DFT results

formula & symmetry & system & method & remark & result \\
\hline
AgBiSF2 & Cmcm & (100) surface, 5.7 Å film & HISS+SOC & doubtful: it includes the strain energy of another functional's geometry & surface energy 0.28 J/m² \\
BeZnTe2 & - & (010) film, about 8 Å thick ({11-20} on the underlying hexagonal axes), with S for the outermost Te & DFT-PBEsol & - & electron affinity 3.26 eV \\
Mo$_{3}$Ta$_{2}$ & R-3m & (0001) surface, 4.6 Å film & DFT-r2SCAN & - & surface energy 3.47 J/m² \\
AsBa$_{2}$BiHg & Cmc2$_{1}$ & - & DFT-r2SCAN & - & shear modulus (Hill average) 17.42 GPa; Young's modulus (Hill average) 44.57 GPa; Poisson's ratio (Hill average) 0.279; longitudinal speed of sound in a polycrystal 2.856 km/s; transverse speed of sound in a polycrystal 1.580 km/s; elastic Debye temperature 158.5 K \\
AgAu$_{8}$Zn$_{5}$ & I-4 & Mg on the Zn site (MgZn) (site 1 of 2), 1 in 10 & DFT (LDA) & doubtful: it includes the strain energy of another functional's geometry & substitution energy -0.54 eV \\
CrN$_{3}$Zr$_{2}$ & Immm & (010) surface, 9.0 Å film & DFT-PBEsol & - & work function 2.80 eV \\
HgS & Pmn2$_{1}$ & - & LAK & - & median energy of the optical transitions 4.409 eV \\
CoIn$_{2}$ & I4/mcm & (101) surface, 8.4 Å film & DFT-r2SCAN & - & work function 4.37 eV \\